DFT results

Pa3Co20B6 [Fm-3m], (111) surface; r2SCAN; surface energy σ: 2.0 J/m^2